With r2SCAN, we obtain for ordered BaMnAl$_{2.5}$In$_{0.5}$ [I4/mmm] a Debye temperature from elastic wave velocities of 370.7 K. Calculations on As$_\text{Te}$ (next to 6 Sn) in Sn$_{4}$Ge$_{2}$S$_{3}$Te$_{3}$ [Pm] (1 of 6 replaced) with LDA yield a calculated occupied-unoccupied gap of 0.000 eV.